DFT results

- GeSO3 (space group P21/m, no. 11): PBEsol average distance from the Ge site to its 9 nearest neighbors 2.758 angstrom